{"compound": "La3Pd2In9", "space_group": "Immm, #71", "method": "DFT (r2SCAN)", "stiffness matrix element C11 [GPa]": 124, "stiffness matrix element C12 [GPa]": 54.2, "stiffness matrix element C13 [GPa]": 42.3, "stiffness matrix element C22 [GPa]": 77.2, "stiffness matrix element C23 [GPa]": 44.1, "stiffness matrix element C33 [GPa]": 119}
{"compound": "La8In2Bi", "space_group": "C2/m", "method": "DFT (r2SCAN)", "stiffness matrix element C46 [GPa]": 1.2}
{"compound": "V12CrGa3", "space_group": "Pmmm", "method": "DFT (r2SCAN)", "stiffness matrix element C44 [GPa]": 69.9, "stiffness matrix element C55 [GPa]": 68.1, "stiffness matrix element C66 [GPa]": 70.7}
{"compound": "C3H5N9O3", "space_group": "P21, #4", "method": "r²SCAN+rVV10", "stiffness matrix element C44 [GPa]": 6.2, "stiffness matrix element C55 [GPa]": 7.9, "stiffness matrix element C66 [GPa]": 12.6, "stiffness matrix element C15 [GPa]": -5.3, "stiffness matrix element C25 [GPa]": -2.3, "stiffness matrix element C35 [GPa]": 0.4}
{"compound": "Ba2Bi2S5", "space_group": "C2/m", "method": "r²SCAN+rVV10", "stiffness matrix element C46 [GPa]": -1.3}
{"compound": "Ga5As2PS3", "space_group": "Pmm2", "method": "DFT (r2SCAN)", "stiffness matrix element C11 [GPa]": 129, "stiffness matrix element C12 [GPa]": 11.4, "stiffness matrix element C13 [GPa]": 34.2, "stiffness matrix element C22 [GPa]": 116, "stiffness matrix element C23 [GPa]": 32.2, "stiffness matrix element C33 [GPa]": 81.3}
{"compound": "ordered SrSn0.5Ge0.5", "space_group": "P21/m, #11", "method": "DFT (r2SCAN)", "stiffness matrix element C44 [GPa]": 36.0, "stiffness matrix element C55 [GPa]": 23.7, "stiffness matrix element C66 [GPa]": 26.6, "stiffness matrix element C15 [GPa]": -1.0, "stiffness matrix element C25 [GPa]": 0.9, "stiffness matrix element C35 [GPa]": 3.9}
{"compound": "K2BeO2", "space_group": "P21/c", "method": "DFT (r2SCAN)", "stiffness matrix element C46 [GPa]": -5.4}
{"compound": "Mg2In3Sn2", "space_group": "P-1, #2", "method": "DFT (r2SCAN)", "stiffness matrix element C24 [GPa]": -2.0, "stiffness matrix element C25 [GPa]": 3.0, "stiffness matrix element C26 [GPa]": 1.1, "stiffness matrix element C34 [GPa]": 2.2, "stiffness matrix element C35 [GPa]": -0.1, "stiffness matrix element C36 [GPa]": 0.9}
{"compound": "Rb4PtSi2O7", "space_group": "P-1, #2", "method": "DFT (r2SCAN)", "stiffness matrix element C11 [GPa]": 57.1, "stiffness matrix element C12 [GPa]": 30.7, "stiffness matrix element C13 [GPa]": 22.3, "stiffness matrix element C22 [GPa]": 61.0, "stiffness matrix element C23 [GPa]": 35.4, "stiffness matrix element C33 [GPa]": 59.7}
{"compound": "Ni2AlP", "space_group": "P21/c, #14", "method": "DFT (r2SCAN)", "stiffness matrix element C11 [GPa]": 217, "stiffness matrix element C12 [GPa]": 142, "stiffness matrix element C13 [GPa]": 134, "stiffness matrix element C22 [GPa]": 207, "stiffness matrix element C23 [GPa]": 113, "stiffness matrix element C33 [GPa]": 267}
{"compound": "KYP2O7", "space_group": "Cmcm, #63", "method": "DFT (r2SCAN)", "remark": "elastically unstable", "stiffness matrix element C44 [GPa]": 24.1, "stiffness matrix element C55 [GPa]": -5.1, "stiffness matrix element C66 [GPa]": 26.9}
{"compound": "BaAuIn2Al", "space_group": "I4mm, #107", "method": "DFT (r2SCAN)", "stiffness matrix element C11 [GPa]": 93.0, "stiffness matrix element C12 [GPa]": 25.8, "stiffness matrix element C13 [GPa]": 46.2, "stiffness matrix element C33 [GPa]": 88.4, "stiffness matrix element C44 [GPa]": 36.9, "stiffness matrix element C66 [GPa]": 29.2}
{"compound": "Ca3Ga2Al4", "space_group": "C2/m, #12", "method": "DFT (r2SCAN)", "stiffness matrix element C44 [GPa]": 44.8, "stiffness matrix element C55 [GPa]": 29.5, "stiffness matrix element C66 [GPa]": 47.8, "stiffness matrix element C15 [GPa]": -7.0, "stiffness matrix element C25 [GPa]": -4.7, "stiffness matrix element C35 [GPa]": -20.9}
{"compound": "NbS", "space_group": "I41md, #109", "method": "DFT (r2SCAN)", "stiffness matrix element C11 [GPa]": 337, "stiffness matrix element C12 [GPa]": 128, "stiffness matrix element C13 [GPa]": 125, "stiffness matrix element C33 [GPa]": 280, "stiffness matrix element C44 [GPa]": 101, "stiffness matrix element C66 [GPa]": 124}
{"compound": "C14H20Cl2N4O4", "space_group": "P-1, #2", "method": "r²SCAN+rVV10", "stiffness matrix element C45 [GPa]": 0.6, "stiffness matrix element C46 [GPa]": 1.2, "stiffness matrix element C56 [GPa]": 4.0}
{"compound": "MnZnSb", "space_group": "P21/m, #11", "method": "DFT (r2SCAN)", "stiffness matrix element C11 [GPa]": 93.0, "stiffness matrix element C12 [GPa]": 20.1, "stiffness matrix element C13 [GPa]": 44.8, "stiffness matrix element C22 [GPa]": 103, "stiffness matrix element C23 [GPa]": 36.1, "stiffness matrix element C33 [GPa]": 139}
{"compound": "V2(PO4)(P2O7)", "space_group": "P-1, #2", "method": "r²SCAN+U", "stiffness matrix element C44 [GPa]": 71.9, "stiffness matrix element C55 [GPa]": 64.9, "stiffness matrix element C66 [GPa]": 48.9, "stiffness matrix element C14 [GPa]": -9.7, "stiffness matrix element C15 [GPa]": 19.6, "stiffness matrix element C16 [GPa]": -13.4}
{"compound": "Ti5C4O", "space_group": "C2/m", "method": "DFT (r2SCAN)", "stiffness matrix element C44 [GPa]": 196, "stiffness matrix element C55 [GPa]": 192, "stiffness matrix element C66 [GPa]": 187, "stiffness matrix element C15 [GPa]": 1.2, "stiffness matrix element C25 [GPa]": -6.0, "stiffness matrix element C35 [GPa]": 0.3}
{"compound": "V5O12", "space_group": "P1, #1", "method": "r²SCAN+U", "stiffness matrix element C45 [GPa]": 5.8, "stiffness matrix element C46 [GPa]": 5.0, "stiffness matrix element C56 [GPa]": 2.4}
{"compound": "BiRuO4", "space_group": "P21/c, #14", "method": "DFT (r2SCAN)", "remark": "elastically unstable", "stiffness matrix element C46 [GPa]": -18.0}
{"compound": "Y3CuN", "space_group": "Cmcm, #63", "method": "DFT (r2SCAN)", "stiffness matrix element C11 [GPa]": 161, "stiffness matrix element C12 [GPa]": 53.6, "stiffness matrix element C13 [GPa]": 54.0, "stiffness matrix element C22 [GPa]": 136, "stiffness matrix element C23 [GPa]": 50.0, "stiffness matrix element C33 [GPa]": 134}
{"compound": "CrFe2GaN", "space_group": "C2/m, #12", "method": "DFT (r2SCAN)", "stiffness matrix element C11 [GPa]": 240, "stiffness matrix element C12 [GPa]": 107, "stiffness matrix element C13 [GPa]": 55.9, "stiffness matrix element C22 [GPa]": 312, "stiffness matrix element C23 [GPa]": 60.5, "stiffness matrix element C33 [GPa]": 273}
{"compound": "SrCa2Zn4", "space_group": "Immm, #71", "method": "DFT (r2SCAN)", "stiffness matrix element C44 [GPa]": 12.0, "stiffness matrix element C55 [GPa]": 17.6, "stiffness matrix element C66 [GPa]": 22.6}
{"compound": "La2MgFeO6", "space_group": "C2/m", "method": "r²SCAN+U", "stiffness matrix element C44 [GPa]": 76.4, "stiffness matrix element C55 [GPa]": 80.5, "stiffness matrix element C66 [GPa]": 48.5, "stiffness matrix element C15 [GPa]": -26.5, "stiffness matrix element C25 [GPa]": -4.9, "stiffness matrix element C35 [GPa]": -13.2}
{"compound": "Ba10Bi3Sb3", "space_group": "P-62m, #189", "method": "r²SCAN+rVV10", "stiffness matrix element C11 [GPa]": 65.5, "stiffness matrix element C12 [GPa]": 19.5, "stiffness matrix element C13 [GPa]": 14.7, "stiffness matrix element C33 [GPa]": 34.1, "stiffness matrix element C44 [GPa]": 10.0}
{"compound": "CeZnAsN", "space_group": "R-3m, #166", "method": "DFT (r2SCAN)", "stiffness matrix element C11 [GPa]": 172, "stiffness matrix element C12 [GPa]": 68.2, "stiffness matrix element C13 [GPa]": 52.8, "stiffness matrix element C33 [GPa]": 160, "stiffness matrix element C44 [GPa]": 42.6, "stiffness matrix element C14 [GPa]": 2.8}
{"compound": "Na5MoO4N", "space_group": "Cmcm", "method": "DFT (r2SCAN)", "stiffness matrix element C44 [GPa]": 33.7, "stiffness matrix element C55 [GPa]": 25.9, "stiffness matrix element C66 [GPa]": 45.8}
{"compound": "La2CoGa2", "space_group": "P-1", "method": "DFT (r2SCAN)", "stiffness matrix element C11 [GPa]": 93.7, "stiffness matrix element C12 [GPa]": 38.1, "stiffness matrix element C13 [GPa]": 34.2, "stiffness matrix element C22 [GPa]": 68.9, "stiffness matrix element C23 [GPa]": 38.4, "stiffness matrix element C33 [GPa]": 110}
{"compound": "Sc5Sb3", "space_group": "Pnma", "method": "DFT (r2SCAN)", "stiffness matrix element C44 [GPa]": 45.3, "stiffness matrix element C55 [GPa]": 42.7, "stiffness matrix element C66 [GPa]": 46.8}
{"compound": "Fe2Co", "space_group": "Cmcm, #63", "method": "DFT (r2SCAN)", "stiffness matrix element C11 [GPa]": 296, "stiffness matrix element C12 [GPa]": 138, "stiffness matrix element C13 [GPa]": 154, "stiffness matrix element C22 [GPa]": 336, "stiffness matrix element C23 [GPa]": 76.8, "stiffness matrix element C33 [GPa]": 377}
{"compound": "Ba2Co(SeO3)2Cl2", "space_group": "Pnnm, #58", "method": "r²SCAN+U", "stiffness matrix element C44 [GPa]": 19.9, "stiffness matrix element C55 [GPa]": 34.8, "stiffness matrix element C66 [GPa]": 29.2}